Calculated properties

When ScC3O6H3 (R3m) (in the YC3O6H3 lattice) is calculated with GGA-PBEsol, the lowest ω_opt(Γ) (< 0 if imaginary) is 134.3 cm-1, the orientationally averaged electronic relative permittivity εr,∞ is 3.510, the direction-averaged n(0) is 1.874 and the refractive index difference ne − no is -0.110.

When CoNiZr4 (I422) is calculated with r²SCAN, the lowest ω_opt(Γ) (< 0 if imaginary) is 106.0 cm-1.

When AlGaS6Zn3 (R3m) is calculated with PET-OMAD-S+D3(BJ) (machine-learned potential), the lowest ω_opt(Γ) (< 0 if imaginary) is 40.65 cm-1.

When Ag2CdGeSe2Te2 (C2) (+1% [010] uniaxial strain) is calculated with DFT-LDA, the lowest ω_opt(Γ) (< 0 if imaginary) is 29.33 cm-1.

We ran GGA-PBEsol on orthorhombic BaSi2 (Pnma) (+1.5% [001] uniaxial strain) and found that its lowest ω_opt(Γ) (< 0 if imaginary) is 54.29 cm-1.

We ran PET-OMat-S (machine-learned potential) on In3AlAs2Sb2 (P3m1) and found that its lowest ω_opt(Γ) (< 0 if imaginary) is 24.23 cm-1, its average κL at 300 K is 5.351 W m⁻¹ K⁻¹, its lattice thermal conductivity perpendicular to the c axis at 300 K is 6.092 W m⁻¹ K⁻¹, its lattice thermal conductivity κL along c at 300 K is 3.868 W m⁻¹ K⁻¹ and its average lattice thermal conductivity of the isotopically pure crystal at 300 K is 5.362 W m⁻¹ K⁻¹.

When PtSeSr2 (R-3m) is calculated with r²SCAN, the lowest ω_opt(Γ) (< 0 if imaginary) is 79.62 cm-1, the average κL at 300 K is 2.920 W m⁻¹ K⁻¹, the lattice thermal conductivity perpendicular to the c axis at 300 K is 2.902 W m⁻¹ K⁻¹, the lattice thermal conductivity κL along c at 300 K is 2.955 W m⁻¹ K⁻¹ and the average lattice thermal conductivity of the isotopically pure crystal at 300 K is 2.942 W m⁻¹ K⁻¹.

We ran r²SCAN on Al3As4Ga2P (Imm2) and found that its lowest ω_opt(Γ) (< 0 if imaginary) is 71.03 cm-1.

When AuCaSiZn2 (I4mm) (-2.4% [100] uniaxial strain) is calculated with r²SCAN, the lowest ω_opt(Γ) (< 0 if imaginary) is 89.04 cm-1.

We ran r²SCAN+D3(BJ) on BiCaClMg (R-3m) and found that its lowest ω_opt(Γ) (< 0 if imaginary) is 50.99 cm-1.

When CdS3Te2Zn4 (R3m) (under 4 GPa pressure) is calculated with HSE, the lowest ω_opt(Γ) (< 0 if imaginary) is 25.63 cm-1.

When Sn2Ge3C (P3m1) (+1.2% biaxial strain in the (10-10) plane) is calculated with GGA-PBEsol, the lowest ω_opt(Γ) (< 0 if imaginary) is 43.52 cm-1.

When CsNa2RbSe2 (P4mm) is calculated with PET-OMat-S+D3(BJ) (machine-learned potential), the lowest ω_opt(Γ) (< 0 if imaginary) is 56.79 cm-1, the average κL at 300 K is 1.155 W m⁻¹ K⁻¹, the lattice thermal conductivity perpendicular to the c axis at 300 K is 1.313 W m⁻¹ K⁻¹, the lattice thermal conductivity κL along c at 300 K is 0.838 W m⁻¹ K⁻¹ and the average lattice thermal conductivity of the isotopically pure crystal at 300 K is 1.159 W m⁻¹ K⁻¹.

When AsCO3 (R-3m) is calculated with rVV10, the lowest ω_opt(Γ) (< 0 if imaginary) is -240.2 cm-1.

When HfPt3S8 (P-3m1) (+1.5% biaxial strain parallel to (0001)) is calculated with HSE06+D3(BJ), the lowest ω_opt(Γ) (< 0 if imaginary) is 28.92 cm-1.

When AlBa3O (Pm-3m) is calculated with SevenNet-0 (machine-learned potential), the lowest ω_opt(Γ) (< 0 if imaginary) is 43.53 cm-1.

When Bi2CaMn2 (P-3m1) is calculated with SevenNet-0 (machine-learned potential) (remark: not the ground state), the lowest ω_opt(Γ) (< 0 if imaginary) is 23.47 cm-1.

When ordered HfTe0.75Se0.25 (C2) is calculated with r²SCAN, the lowest ω_opt(Γ) (< 0 if imaginary) is 74.43 cm-1.

When Cu4OS3 (I-42m) (under 5 GPa pressure) is calculated with PET-MAD-S 1.6 (machine-learned potential), the lowest ω_opt(Γ) (< 0 if imaginary) is 100.0 cm-1.

We ran r²SCAN on Sn4CdS3Se2 (I4mm) (on the lattice of Pb4CdS3Se2) and found that its lowest ω_opt(Γ) (< 0 if imaginary) is -129.6 cm-1.

We ran GGA-PBEsol on Zr6WPt (I4/mmm) (at 4.5 GPa) and found that its lowest ω_opt(Γ) (< 0 if imaginary) is 104.3 cm-1.

When Rb2CdHgSb2 (P-6m2) is calculated with r²SCAN, the lowest ω_opt(Γ) (< 0 if imaginary) is 28.40 cm-1.

We ran HSE on Al2CuMo (P4/mmm) and found that its lowest ω_opt(Γ) (< 0 if imaginary) is 170.9 cm-1.

We ran GGA-PBEsol on SrCaF4 (Cmmm) and found that its lowest ω_opt(Γ) (< 0 if imaginary) is 43.04 cm-1, its orientationally averaged electronic relative permittivity εr,∞ is 2.108 and its direction-averaged n(0) is 1.452.